Calculated properties

formula, symmetry, system, method, remark, result
Al3Ni, "Pnma, orthorhombic", "vacancy–nitrogen complex (V(Al)–N(i)), vacancy on the 4c Al site", r2SCAN, not checked against measurements; a lower pair with a displaced host atom isn't counted; a host atom left its site as it relaxed, ΔE_f relative to the most stable N site (Al-rich limit set by E_f = 0 for a native defect) 2.60 eV; ΔE_f relative to the most stable N site (Ni-rich limit set by E_f = 0 for a native defect) 1.14 eV; relative formation energy of N (most stable site = 0) at chemical potentials midway between the two limits 1.47 eV
Al5W, P6322, interstitial N next to a vacancy of W, RPBE, not checked against measurements, ΔE_f relative to the most stable N site (Al-rich limit set by E_f = 0 for a native defect) 0.88 eV; ΔE_f relative to the most stable N site (W-rich limit set by E_f = 0 for a native defect) 3.28 eV; relative formation energy of N (most stable site = 0) at chemical potentials midway between the two limits 2.08 eV
Pt2Si, "I4/mmm, tetragonal", nitrogen displaced off-center from the silicon lattice site, r2SCAN, "not checked against measurements; only metastable, as the same atoms are lower as a pair", ΔE_f relative to the most stable N site (Pt-rich limit set by E_f = 0 for a native defect) 0.55 eV
Al6Re, Cmcm, "interstitial N next to a vacancy of Al, vacancy on the 8g Al site, in a hole beside the vacant site", RPBE, not checked against measurements, ΔE_f relative to the most stable N site (Al-rich limit set by E_f = 0 for a native defect) 2.24 eV; ΔE_f relative to the most stable N site (Re-rich limit set by E_f = 0 for a native defect) 1.66 eV; relative formation energy of N (most stable site = 0) at chemical potentials midway between the two limits 1.87 eV
Cu2Al3, "P-3m1, trigonal", "interstitial nitrogen, having pushed one Cu off its site", r2SCAN, not checked against measurements; a lower pair with a displaced host atom isn't counted, ΔE_f relative to the most stable N site (Cu-rich limit set by E_f = 0 for a native defect) 0.00 eV; ΔE_f relative to the most stable N site (Al-rich limit set by E_f = 0 for a native defect) 0.40 eV; relative formation energy of N (most stable site = 0) at chemical potentials midway between the two limits 0.16 eV